Computed values

Calculations on the silver interstitial in α-alumina (space group R-3c, rhombohedral) (charge +1, atom: Ag with 6 O at 2.17 to 2.18 Å and 2 Al at 2.25 to 2.26 Å, part of the defect) with HSE06 ΔSCF on r²SCAN geometries (remark: such values missed their lab check, which had only other elements; metastable, as the same atoms form a lower defect) yield a core-level Ag 3d binding-energy shift (relative to Ag on Al's site at charge -2) of 2.94 eV.
With HSE06 ΔSCF on r²SCAN geometries, we obtain for Ag on Zn's site next to interstitial H in zinc-blende ZnS (space group F-43m) (charge 0, atom: Ag with 1 H at 2.01 Å and 3 S at 2.42 Å, part of the defect) (remark: such values missed their lab check, which had only other elements) a core-level Ag 3d binding-energy shift (relative to Ag on Zn's site at charge -1) of 1.28 eV.